{"formula": "first intermediate in the aqueous cleavage of the Si-O bond of SiF-O at a corner of the prism Si6O9, on the edge between its two triangles, whose other corners bear H (a cluster model of SiO2) by acid hydrolysis with H3O⁺", "case": "3 further explicit waters, etchant at 1 mol/L, associative path; at this point: adduct", "xc": "B3LYP-D4/C-PCM", "Si–O_LG distance (LG: leaving group) [Å]": 1.654}
{"formula": "baddeleyite-type HfO₂", "case": "La_Hf-Cuᵢ complex, charge -2, atom: Hf with 7 O at 2.12 to 2.29 Å and 1 Cu at 2.58 Å, 2.6 Å from the defect", "xc": "PBEsol ΔSCF on r2SCAN geometries", "remark": "such values missed their lab check, which had only other elements; the frozen core may make Hf's shifts 10 to 20% too large", "Hf 4f core-level shift (CLS) referenced to the ideal bulk crystal [eV]": -1.12}
{"formula": "monoclinic InGaZnO₄", "sg": "P2/m, No. 10", "case": "Ga_Zn-Zn_Ga complex, with its cations ordered, net spin 1 μB at charge +1 and 0 μB at charge 0, in a metastable form at charge 0", "xc": "HISS", "ΔQ in the one-dimensional configuration coordinate diagram (+1/0) [amu^½ Å]": 3.12, "largest shift in atomic position between the relaxed +1 and 0 charge states [Å]": 0.17}
{"formula": "Ru", "sg": "P6₃/mmc, No. 194", "case": "ordered alloy formed by replacing 1 out of every 16 Ru atoms with P, neutral Ru15P cell of symmetry Pm, in tension along [0001], other stresses relaxed", "xc": "DFT (PBEsol)", "remark": "the cell distorts with no load, and only one orientation of that was followed", "true stress at 1% tensile strain [GPa]": 4.43, "true stress at 2.5% tensile strain [GPa]": 10.7, "true stress at 5% tensile strain [GPa]": 20.4, "true stress at 7.5% tensile strain [GPa]": 28.4, "true stress at 8.8% tensile strain [GPa]": 31.3, "true stress at 10% tensile strain [GPa]": 33.3}
{"formula": "c-BN", "case": "Ti_B, charge -1, spin 1, about Td symmetry, nucleus: Ti with 4 N at 1.89 Å, part of the defect and with the most spin", "xc": "DD-PBE0 on HSE06 geometries", "N↑ − N↓ in the atom's Voronoi cell [electrons]": 1.571}
{"formula": "amorphous phase of In-Ga-Zn-O with 2:3:1 cation stoichiometry", "case": "In atom (bonded to 6 O; 3.73 Å from the defect) at an O vacancy (charge 0; the missing O was bonded to 2 In and 2 Ga; nearest metals Ga at 1.7 Å, In at 1.9 Å, Ga at 2.6 Å, In at 2.7 Å and Ga at 3.6 Å)", "xc": "r2SCAN meta-GGA", "remark": "not checked against measurements; a learned potential made the glass; with the core hole its sign may differ", "In 1s XPS binding energy shift (initial-state approximation) referenced to the mean of all In sites in the defect-free film [eV]": 0.12, "In 1s binding energy shift in the initial-state approximation, relative to the same atom without the defect [eV]": 0.01}
{"formula": "cubic C", "sg": "Fd3̄m, No. 227", "case": "Bᵢ, net spin 0 μB at charge +1 and 1 μB at charge 0, in a metastable form at charge +1", "xc": "HISS + one-dimensional multiphonon theory with HSE06 coupling", "remark": "other routes probably dominate; such values missed their lab check badly, and real capture can be far faster", "direct NMP hole capture cross section, 300 K, charge state 0 [cm²]": 3.8e-22}
{"formula": "a-SiO₂, surface OH number density = 4.1 per nm²", "case": "etch step (*O)SiF3 + HF(g) + NH3(g) → *OH + NH3(g) + SiF4(g) (HF breaking the last Si-O back bond, with NH3 as the proton's relay; once the site has reacted with 2 HF), at a site where one Si atom starts bonded to F at 1.57, F at 1.57, F at 1.57, O at 1.59 Å, 1.45 nm² cell", "xc": "rev-vdW-DF2//r2SCAN+rVV10", "remark": "r2SCAN+rVV10 missed its lab check on barriers; a higher saddle may lie on the way; a lower path may exist; a structure isn't fully relaxed; one patch of a glass that a learned potential made; one site of one small amorphous model; the saddle covers only a later part of the step; the saddle may be that of another motion; the surface is metastable, as it has a lower form", "transition-state energy vs. reactants at infinite separation [eV]": -0.75}
{"formula": "2H-AlN", "case": "Zn_Al-Vac_N complex, charge +1, spin 1/2, about Cs symmetry, nucleus: Al with 3 N at 1.82 to 1.83 Å, 3.53 Å from the atom with the most spin", "xc": "HSE06 hybrid DFT", "remark": "the isotropic part lacks core polarization", "aluminum-27 A-tensor principal value closest to zero [MHz]": -7.39, "²⁷Al principal hyperfine constant A_ii (middle in magnitude) [MHz]": -7.43, "principal ²⁷Al hyperfine coupling of largest magnitude [MHz]": 8.55}
{"formula": "m-ZrO₂", "case": "Sr_Zr, charge -1, spin 1/2, about C1 symmetry, nucleus: Sr with 7 O at 2.29 to 2.49 Å, part of the defect, 2.38 Å from the atom with the most spin", "xc": "DD-PBE0 on HSE06 geometries", "remark": "this charge is never the stable one", "N↑ − N↓ in the atom's Voronoi cell [electrons]": 0.017}
{"formula": "one additional S atom incorporated in an amorphous Ti₃₇Al₂₇C₃₆ matrix", "case": "mean over cells, without zero-point energy", "xc": "r2SCAN meta-GGA", "remark": "not checked against measurements; a cell of the glass isn't fully settled; the settled glass's own saddles weren't calculated, which makes the barrier unsure; for H in metallic glasses such barriers are mostly above the measured ones; a learned potential made the glass", "activation energy Q_p for permeation from gaseous triplet S₂ on a per-atom basis [eV]": 0.02}
{"formula": "cubic HfC", "sg": "Fm3̄m, No. 225", "case": "vacancy-mediated Y diffusion, on Hf's site, paired with a vacancy of Hf", "xc": "r2SCAN meta-GGA", "net atomic charge of Y from Bader analysis, lowest-energy state [e]": 1.74, "m_Y, lowest-energy state [μB]": 0.09, "relaxation volume Ω_rel of the lowest-energy state [Å3]": 7.4, "d_min(Y-C) in the lowest-energy configuration [Å]": 2.39}